First-principles data

Formula & System & Theory & Remark & Homogeneous-switching coercive field from the path's steepest slope, forward [MV/cm] & Theoretical intrinsic coercivity from the steepest slope of the polarization-reversal path, backward [MV/cm] \\
\hline
polar Pca2₁ phase of HfO2 with 12.5 cat.% In and 12.5 cat.% Ta & fully relaxed, one Hf24In4Ta4O64 SQS, uniform shift-across (SA) switching path through Pbcm, O passing through the cation planes & DFT (r2SCAN) & the same calculation in r2SCAN+rVV10 missed its lab check; real films switch at far lower fields & 19.8 & 17.9 \\
polar orthorhombic ZrO2 (space group Pca2_1) with 3.12% of the cations replaced by La and 1.56% of the anions replaced by F & zero stress, one Zr31LaO63F SQS supercell, coherent switching path through the t-phase & DFT (r2SCAN) & the same calculation in r2SCAN+rVV10 missed its lab check; real films switch at far lower fields & 9.4 & 9.4 \\
Hf0.5Zr0.5O2:Lu (Pca2₁, 12.5% cation-site substitution, 3.12% of O sites vacant for charge balance) & fully relaxed, one Hf14Zr14Lu4O62 SQS, uniform shift-across (SA) switching path through Pbcm, O passing through the cation planes & DFT (r2SCAN) & the same calculation in r2SCAN+rVV10 missed its lab check; real films switch at far lower fields & 23.9 & 30.6 \\
polar Pca2₁ phase of HfO2 with 3.12 cat.% Gd and 3.12 cat.% Nb & σ = 0, one Hf30GdNbO64 SQS supercell, coherent polarization reversal with polar/spacer layer exchange & DFT (r2SCAN) & the same calculation in r2SCAN+rVV10 missed its lab check; another path to the same state is lower; real films switch at far lower fields & 16.4 & 14.8 \\
Hf0.5Zr0.5O2:La (Pca2₁, 6.25% cation-site substitution, 1.56% of O sites vacant for charge balance) & Hf15Zr15La2O63 SQS (one configuration), (001) film strained biaxially by 0%, collective polarization reversal, anions crossing the cation planes, Pbcm-mediated & DFT (PBEsol) & the same calculation in r2SCAN+rVV10 missed its lab check; real films switch at far lower fields & 17.0 & 16.4 \\
polar orthorhombic (Pca21) HfO2 with Al on 12.5% of the cation sites and Ta on 12.5% of the cation sites & stress-free, one quasi-random Hf24Al4Ta4O64 cell, uniform polarization reversal with the polar and spacer layers swapping roles & DFT (PBEsol) & the same calculation in r2SCAN+rVV10 missed its lab check; real films switch at far lower fields & 10.3 & 8.3 \\
Pca2₁ ZrO2 with 25% Sn on the cation sites & zero stress, one Zr24Sn8O64 SQS supercell, coherent switching path through the t-phase & DFT (PBEsol) & the same calculation in r2SCAN+rVV10 missed its lab check; real films switch at far lower fields & 12.1 & 7.2 \\
wurtzite-type AlN with magnesium substituted on 16.7% and tantalum on 8.33% of the cation sites & -3% biaxially strained (0001) film, disorder represented by a single Al36Mg8Ta4N48 SQS, concerted polarization flip through the flat-layered hexagonal structure & DFT (PBEsol) & the same calculation in r2SCAN+rVV10 missed its lab check; real films switch at far lower fields & 41.4 & 40.1 \\
polar orthorhombic (Pca21) Hf0.5Zr0.5O2 with Gd on 3.12% of the cation sites and Ta on 3.12% of the cation sites & stress-free, one quasi-random Hf15Zr15GdTaO64 cell, uniform polarization reversal through the tetragonal structure & r2SCAN+rVV10 & this method missed its lab check; real films switch at far lower fields & 13.9 & 13.6 \\
wurtzite GaN with Sc on 50% of the cation sites, with the dopants filling whole columns along c & stress-free, Ga24Sc24N48 cell, uniform polarization reversal through the layered hexagonal structure & DFT (PBEsol) & the same calculation in r2SCAN+rVV10 missed its lab check; real films switch at far lower fields & 9.3 & 9.3 \\
wurtzite AlN doped with 2.08% B on the cation sites & no applied stress, one quasirandom Al47BN48 supercell, single-domain homogeneous reversal by way of the h-BN-type structure & DFT-LDA & the same calculation in r2SCAN+rVV10 missed its lab check; real films switch at far lower fields & 29.3 & 29.3 \\
polar orthorhombic (Pca21) HfO2 with Al on 6.25% of the cation sites and compensating vacancies on 1.56% of the O sites, with the dopants filling adjacent cation planes in turn, normal to the polar phase's b axis & stress-free, Hf30Al2O63 cell, uniform polarization reversal with oxygen crossing the cation planes, through Pbcm & DFT (PBEsol) & the same calculation in r2SCAN+rVV10 missed its lab check; real films switch at far lower fields & 18.0 & 18.3 \\
wurtzite GaN doped with 50% Er on the cation sites & no applied stress, one quasirandom Ga24Er24N48 supercell, single-domain homogeneous reversal by way of the h-BN-type structure & DFT (r2SCAN) & the same calculation in r2SCAN+rVV10 missed its lab check; real films switch at far lower fields & 13.6 & 13.8 \\
polar orthorhombic (Pca21) Hf0.5Zr0.5O2 with Ti on 6.25% of the cation sites & (111) film at -3% biaxial strain, one quasi-random Hf15Zr15Ti2O64 cell, uniform polarization reversal with oxygen crossing the cation planes, through Pbcm & DFT (r2SCAN) & the same calculation in r2SCAN+rVV10 missed its lab check; real films switch at far lower fields & 14.6 & 13.7 \\
HfO2:Ba (Pca2₁, 3.12% cation-site substitution, 1.56% of O sites vacant for charge balance) & Hf31BaO63 SQS (one configuration), (001) film strained biaxially by +1%, collective polarization reversal, anions crossing the cation planes, Pbcm-mediated & DFT-LDA & the same calculation in r2SCAN+rVV10 missed its lab check; real films switch at far lower fields & 19.4 & 18.3 \\
polar orthorhombic HfO2 (space group Pca2_1) with 6.25% of the cations replaced by V and 3.12% of the anions replaced by N & σ = 0, one Hf30V2O62N2 SQS supercell, coherent polarization reversal with polar/spacer layer exchange & DFT (r2SCAN) & the same calculation in r2SCAN+rVV10 missed its lab check; real films switch at far lower fields & 14.2 & 13.8 \\